When Si substituting for Sb (next to 3 Al and 1 Ga) in Ga5Al3Sb8 (space group Cmm2) (1 in 16) is calculated with vdW-DF-C09 (remark: doubtful: it includes the strain energy of another functional's geometry), the substitution energy E_sub is 0.86 eV.
We ran DFT (r2SCAN) on a Hf_{Zr} center in C2Ge2Sc3Zr (space group P3m1, no. 156) (1 in 4) and found that its substitution energy E_sub is -0.06 eV.
We ran hybrid DFT (HSE06) on Cd substituting for Al (7-fold site) in SrZn2Al5 (space group Immm) (1 in 20) and found that its substitution energy E_sub is 0.02 eV.
When an Al_{Si} center in BaIr4Si4 (space group I4/m, no. 87) (1 in 12) is calculated with DFT (LDA) (remark: doubtful: it includes the strain energy of another functional's geometry), the substitution energy E_sub is 0.17 eV.
We ran r2SCAN+SOC on Nb substituting for Ta (15-fold site) in Ta4Cr3 (space group Cmmm) (1 in 16) (remark: doubtful: it includes the strain energy of another functional's geometry) and found that its substitution energy E_sub is 0.16 eV.
When a Sb_{S} center (site 3 of 5) in PtS10Sn4 (space group P-3m1, no. 164) (1 in 30) is calculated with r2SCAN+rVV10, the substitution energy E_sub is 2.46 eV.
When a Zn_{In} center (site 1 of 4) in In5Rh (space group Pmma, no. 51) (1 in 20) is calculated with hybrid DFT (HSE06), the substitution energy E_sub is 0.00 eV.
When a Cl_{Se} center in Se2Te4Zr3 (space group P-3m1, no. 164) (1 in 8) is calculated with DFT (r2SCAN) (remark: doubtful: it includes the strain energy of another functional's geometry), the substitution energy E_sub is -0.29 eV.
We ran DFT (r2SCAN) on an Au_{Ga} center (site 1 of 2) in monoclinic digallium trisulfide (space group Cc, no. 9) (1 in 24) and found that its substitution energy E_sub is 3.57 eV.
When a Pb_{In} center (next to 3 Pd, 2 Pt and 6 Ti) in In2PdPtTi2 (space group P-6m2, no. 187) (1 in 12) is calculated with DFT (r2SCAN) (remark: doubtful), the substitution energy E_sub is 0.78 eV.
We ran AM05 on a Lu_{Y} center in LaOs4Y (space group F-43m, no. 216) (1 in 4) (remark: doubtful: it includes the strain energy of another functional's geometry) and found that its substitution energy E_sub is -0.03 eV.
When Cu substituting for Se (site 1 of 3) in HfSe3 (space group P21/m) (1 in 24) is calculated with rVV10 (remark: doubtful), the substitution energy E_sub is 0.49 eV.
We ran DFT (PBEsol) on a Zr_{Cu} center in roquesite (copper indium disulfide) (1 in 8) (remark: doubtful) and found that its substitution energy E_sub is 0.64 eV.
When a Ni_{Cr} center (site 1 of 2) in Cr2O6ScV (space group R3, no. 146) (1 in 8) is calculated with r2SCAN+rVV10 (remark: doubtful: it includes the strain energy of another functional's geometry), the substitution energy E_sub is 2.11 eV.
We ran DFT (PBEsol) on a W_{Ga} center in β-gallium mononitride (1 in 16) and found that its substitution energy E_sub is 4.31 eV.
We ran DFT (PBEsol) on Lu substituting for La (next to 10 Ge and 2 Pt) in La2PtGe3 (space group Pmm2) (1 in 8) and found that its substitution energy E_sub is 0.75 eV.